{"compound": "Nb2Ca4O9", "space_group": "#165", "method": "r2SCAN", "formation enthalpy [eV per atom]": -3.24}
{"compound": "GaNi6Tc", "space_group": "#123", "method": "r2SCAN", "atomic volume [Å3/atom]": 11.2}
{"compound": "Mo5B6", "space_group": "#65", "method": "r2SCAN", "spread of the SC gap Δ(k) over the FS (r2SCAN, incl. any SOC correction) [%]": 58, "London magnetic penetration depth of the defect-free crystal (r2SCAN plus any SOC correction) [nm]": 45, "r2SCAN superconducting coherence length in the clean limit, including any spin-orbit correction [nm]": 52, "λ × mean-squared phonon energy from r2SCAN (SOC correction included, if any) [meV²]": 941, "logarithmic average phonon frequency ω_log [meV]": 26.4}
{"compound": "ZnSr2AsN", "space_group": "#11", "method": "HSE06", "calculated energy gap [eV]": 1.50}
{"compound": "tin diselenide (SnSe2)", "space_group": "#122", "method": "r2SCAN", "theoretical density [g/cm3]": 4.71, "decomposition energy (negative if stable) [meV atom⁻¹]": 40, "cohesion energy [eV per atom]": 3.16, "lab value": "SnSe2 (P-3m1): cohesive energy 3.03 eV per atom (heats of formation); SnSe2 (trigonal, P-3m1): density 6.01 g/cm³"}
{"compound": "Nb3N2", "space_group": "R-3c", "method": "r2SCAN", "magnetic moment [μB/atom]": 0.00}
{"compound": "NaGe3SbTe5", "space_group": "R3m", "system": "(10-17) surface", "method": "r2SCAN+rVV10", "E_surf [J m-2]": 0.38}
{"compound": "chalcopyrite CdSiAs2", "space_group": "I-42d", "method": "r2SCAN, at 300 K with vibrations", "equilibrium volume at 300 K (r2SCAN + phonons) [Å3/atom]": 24.11}
{"compound": "Sr2Mg2Zn15", "space_group": "R-3m", "method": "anisotropic Eliashberg theory in r2SCAN", "Tc (anisotropic Eliashberg, r2SCAN, any SOC correction included) [K]": 0.8}
{"compound": "Fe8C", "space_group": "#139", "system": "(211) surface", "method": "r2SCAN", "E_surf [J m-2]": 2.56}
{"compound": "copper(I) telluride (Cu2Te)", "space_group": "#12", "system": "temperature: 40", "method": "r2SCAN+rVV10", "remark": "without scattering by electrons; metallic, and in good metals electrons carry most of the heat; the lattice part leaves out scattering by electrons, so may be too high", "highest principal lattice thermal conductivity (LTC) at 40 K from an r2SCAN phonon BTE calculation [W/(m K)]": 25.29, "κL (avg., isotopically pure, 40 K, r2SCAN-BTE) [W/(m K)]": 20.05, "phononic thermal conductivity κph parallel to the crystallographic a axis at 40 K from the BTE at the r2SCAN level [W/(m K)]": 25.28, "κL along b at 40 K (r2SCAN, phonon BTE) [W/(m K)]": 24.27, "c-axis lattice thermal conductivity at 40 K from the Boltzmann transport equation with r2SCAN [W/(m K)]": 9.26}
{"compound": "GaNi2Y4Ge4", "space_group": "#12", "system": "(001) surface, spin-paired calculation", "method": "r2SCAN", "E_surf [J m-2]": 1.27}
{"compound": "Re3N", "space_group": "#187", "method": "r2SCAN+rVV10", "calculated energy gap [eV]": 0.00}
{"compound": "Mo4Nb", "space_group": "#12", "system": "(201) surface", "method": "r2SCAN", "E_surf [J m-2]": 3.21}
{"compound": "Au2SiTe2Se", "space_group": "#44", "method": "r2SCAN+rVV10", "formation enthalpy [eV per atom]": 0.02}
{"compound": "BeZn3Te4", "space_group": "#215", "method": "r2SCAN", "electronic dielectric constant": 7.58}
{"compound": "beryllium diphosphide (BeP2)", "space_group": "#15", "method": "r2SCAN", "clamped-ion permittivity ε∞ computed with the r2SCAN functional": 9.05}
{"compound": "Ti3ZrN", "space_group": "#63", "method": "r2SCAN", "bulk modulus B0 [GPa]": 118}
{"compound": "Ir3ZnSr4O12", "space_group": "#2", "method": "r2SCAN", "bulk modulus B0 [GPa]": 168}
{"compound": "SnPb4TeS4", "space_group": "#160", "method": "r2SCANh", "formation enthalpy [eV per atom]": -0.56}
{"compound": "Sn7Cu2La3", "space_group": "#65", "method": "r2SCAN", "theoretical density [g/cm3]": 7.44, "decomposition energy (negative if stable) [meV atom⁻¹]": 36, "cohesion energy [eV per atom]": 4.09, "electronic DOS g(EF) [per eV per atom]": 0.42}
{"compound": "BaCaHf2O6", "space_group": "I4mm", "method": "the Bethe-Salpeter equation for an X-ray absorption spectrum (on r2SCAN's bands)", "remark": "at one of O's 2 sites", "X-ray absorption cross section at the first maximum of the oxygen K edge from the Bethe–Salpeter equation [Mb]": 2.29}
{"compound": "ZnSeO3·H2O", "space_group": "P21/c", "method": "HSE06", "calculated minimum direct band gap [eV]": 6.04}
{"compound": "Ca2AuIn", "space_group": "P4/mmm", "method": "r2SCAN", "magnetic moment [μB/atom]": 0.00}